Computed values

Q: What does GFN1-xTB (tight binding) give for h-BN (uniaxial strain ∥ [11̄00]: +3%, transverse dimensions constant)?
A: The strain-induced change in total energy is 20.62 meV atom⁻¹ and the stress along the uniaxial loading direction (positive for tension) is 23.32 GPa.

Task: estimate the Stillinger-Weber (force field) result for Hg₅Se₄Te (#119) (uniaxial strain ∥ [001]: +2%, transverse dimensions constant).
Answer: strain-induced change in total energy 2.405 meV atom⁻¹ and stress along the uniaxial loading direction (positive for tension) 1.307 GPa

Task: estimate the DFT (PBEsol) result for BaSrZr₂O₆ (#123) ([100] axis strained uniaxially by -0.8%).
Answer: strain-induced change in total energy 0.921 meV atom⁻¹ and stress along the uniaxial loading direction (positive for tension) -2.498 GPa

Task: estimate the MACE-MPA-0 (machine-learned potential) result for HfTiZr₂O₈ (#2) (+3% biaxial (001) strain at constant perpendicular cell length).
Answer: strain-induced change in total energy 28.14 meV atom⁻¹ and mean in-plane stress σ∥ (positive = tensile) 11.26 GPa

Task: estimate the MACE-MPA-0 (machine-learned potential) result for Al₄PAs₃ (#38) (biaxially strained by -0.8% in the (001) plane).
Answer: strain-induced change in total energy 0.905 meV atom⁻¹ and mean in-plane stress σ∥ (positive = tensile) -0.807 GPa

Q: What does DFT (PBEsol) give for AlN (#225) ([111] axis strained uniaxially by +2%)?
A: The strain-induced change in total energy is 6.414 meV atom⁻¹ and the stress along the uniaxial loading direction (positive for tension) is 12.99 GPa.

Task: estimate the MACE-MPA-0 (machine-learned potential) result for W₃Re (#71) ([001] axis strained uniaxially by +1.5%).
Answer: strain-induced change in total energy 4.130 meV atom⁻¹ and stress along the uniaxial loading direction (positive for tension) 5.562 GPa

Task: estimate the MACE-MPA-0 (machine-learned potential) result for Sn₃GeO₈ (#12) ([100] axis strained uniaxially by -4.5%).
Answer: strain-induced change in total energy 10.13 meV atom⁻¹ and stress along the uniaxial loading direction (positive for tension) -5.909 GPa

Q: What does bond-order (force field) give for wurtzite CdSe (P63mc) (+1.6% biaxial strain in the (11-20) plane)?
A: The strain-induced change in total energy is 3.867 meV atom⁻¹ and the mean in-plane stress σ∥ (positive = tensile) is 1.395 GPa.

Task: estimate the optB88-vdW result for T′-La₂CuO₄ (+1.5% [100]/[001] shear strain).
Answer: strain-induced change in total energy 0.419 meV atom⁻¹ and shearing stress (τ) 0.661 GPa

Q: What does DFT (PBE) give for ScAlIn₂N₄ (#10) (biaxially strained by +1% in the (001) plane)?
A: The strain-induced change in total energy is 2.869 meV atom⁻¹ and the mean in-plane stress σ∥ (positive = tensile) is 3.918 GPa.

Q: What does DFT (PBE) give for Ag2PdP2O7 (C2/c) (+2% biaxial strain in the (010) plane)?
A: The strain-induced change in total energy is 1.849 meV atom⁻¹ and the mean in-plane stress σ∥ (positive = tensile) is 0.964 GPa.

Q: What does DFT (PBE) give for CdHgPCl (#25) (biaxially strained by -2.4% in the (010) plane)?
A: The strain-induced change in total energy is 6.929 meV atom⁻¹ and the mean in-plane stress σ∥ (positive = tensile) is -1.473 GPa.

Q: What does RPBE give for a sheet of WMoO6 (-0.75% biaxial strain in its plane)?
A: The strain-induced change in total energy is 1.112 meV atom⁻¹ and the average in-plane stress (tensile positive) is -1.316 N/m.

Task: estimate the SevenNet-0 (machine-learned potential) result for InNO4 (P3221) (-3% uniaxial strain along [11-20], other dimensions held).
Answer: strain-induced change in total energy 2.252 meV atom⁻¹ and stress along the uniaxial loading direction (positive for tension) -2.456 GPa

Q: What does PET-OMat-S (machine-learned potential) give for TaTi₅C₄Si₂ (#164) (+6.75% [11̄00]/[112̄0] shear strain)?
A: The strain-induced change in total energy is 20.61 meV atom⁻¹ and the shearing stress (τ) is 8.016 GPa.